DFT results

According to r2SCAN, La$_3$RhAl (#12) has a cell volume per atom of 28.9 Å^3/atom.

At the r2SCAN level, Ti$_6$CoTe$_2$ (#189) shows a cell volume per atom of 17.2 Å^3/atom.

According to r2SCAN+rVV10, La$_2$ZnSb$_4$ (#115) has a cell volume per atom of 28.4 Å^3/atom.

At the r2SCAN+rVV10 level, NaLaBr$_4$ (#13) shows a cell volume per atom of 33.6 Å^3/atom.

At the r2SCAN+U level, Cs$_2$AgNpI$_6$ (#164) shows a cell volume per atom of 45.4 Å^3/atom.

At the r2SCAN+rVV10 level, C11H13F3O7 (P21) shows a cell volume per atom of 9.5 Å^3/atom.

According to r2SCAN, YIrF$_7$ (#14) has a cell volume per atom of 14.2 Å^3/atom.

According to r2SCAN, Y$_2$PdCu$_3$Ge$_4$ (#115) has a cell volume per atom of 17.1 Å^3/atom.

At the r2SCAN+rVV10 level, La6As5Se (C2/m) shows a cell volume per atom of 29.2 Å^3/atom.

At the r2SCAN level, CsNaRuF$_6$ (#149) shows a cell volume per atom of 20.0 Å^3/atom.

At the r2SCAN+rVV10 level, TlGaCl$_5$ (#2) shows a cell volume per atom of 29.3 Å^3/atom.

At the r2SCAN level, Hf$_3$CoIn (#11) shows a cell volume per atom of 19.9 Å^3/atom.